Calculated properties

ordered Cs1.5K0.5S (No. 115) was studied in SevenNet-l3i5+D3(BJ) (machine-learned potential), where its E_f equals -1.1 eV per atom. Within HSE06 hybrid DFT, Li2InAlSe2S2 (C2) is found to have an E_f of -1.2 eV per atom. Au2GaSb (No. 166) was studied in HSE06 hybrid DFT (remark: doubtful: it includes the strain energy of another functional's geometry), where its E_f equals 0.0 eV per atom. TaRu3Al2 (P4/mmm) was studied in r2SCAN meta-GGA, where its E_f equals -0.7 eV per atom. Within MS2, MgAs2O6 (P-31m) (remark: doubtful: it includes the strain energy of another functional's geometry) is found to have an E_f of -1.7 eV per atom. InAuGe2O6 (No. 146) was studied in r2SCAN meta-GGA, where its E_f equals -1.2 eV per atom. Within DFT-LDA, MgAl2O4 (Cmcm) (remark: doubtful: it includes the strain energy of another functional's geometry) is found to have an E_f of -3.2 eV per atom. As measured, MgAl2O4 (Fd-3m) has a formation enthalpy of -2299.1 kJ/mol (298.15 K, oxide melt solution calorimetry). La3CAs (No. 221) was studied in HSE06 hybrid DFT (remark: doubtful: it includes the strain energy of another functional's geometry), where its E_f equals -0.6 eV per atom. Within MACE-MPA-0+D3(BJ) (machine-learned potential), ordered MgBr0.5I1.5 (No. 6) is found to have an E_f of -1.5 eV per atom. Within PET-MAD-S 1.6 (machine-learned potential), SrNaAs (No. 216) is found to have an E_f of -1.0 eV per atom. Within DFT (PBEsol), VNb4TaC3 (No. 156) is found to have an E_f of -0.5 eV per atom. Within r2SCAN+rVV10, TiIr (P4/mmm) is found to have an E_f of -0.9 eV per atom. Within optPBE-vdW, ZnCuScMg (No. 216) is found to have an E_f of -0.3 eV per atom. Ti4AuCu (P4/mmm) was studied in DFT-LDA (remark: doubtful: it includes the strain energy of another functional's geometry), where its E_f equals -0.2 eV per atom. Within r2SCAN meta-GGA, Ga2BaAs2O7 (No. 155) is found to have an E_f of -2.0 eV per atom. Within MACE-MPA-0 (machine-learned potential), Sc3Se2S2 (No. 12) is found to have an E_f of -1.8 eV per atom.